First-principles data

r²SCAN gives Ra4Zr3TiO12 (P4/mmm) a formation energy of -3.45 eV per atom. r²SCAN predicts that KCuZrS3 (Cmcm, orthorhombic) has a formation energy of -1.49 eV per atom. r2SCAN+U gives mullite-type Bi2Fe4O9 a formation energy of -1.59 eV per atom. vdW-DF3-opt2 gives HfS5 (Cmcm, orthorhombic) a formation energy of -0.74 eV per atom. r²SCAN gives Rb2CdSnO4 (I-4, tetragonal) a formation energy of -1.57 eV per atom. optB86b-vdW gives ilmenite-type ZnGeO3 a formation energy of -1.71 eV per atom. r²SCAN predicts that LiBaAs (P-6m2, hexagonal) has a formation energy of -1.14 eV per atom. HSE06 predicts that AgMg2AlS4 (I-42m, tetragonal) has a formation energy of -1.25 eV per atom. r²SCAN gives tetragonal Sr2NiWO6 a formation energy of -2.64 eV per atom. r²SCAN gives olivine-type LiScSiO4 a formation energy of -3.23 eV per atom. r²SCAN gives Fe3GaSi2 (P6/mmm, hexagonal) a formation energy of -0.21 eV per atom. r2SCAN+rVV10 gives ScSbTe (Pnma, orthorhombic) a formation energy of -0.99 eV per atom.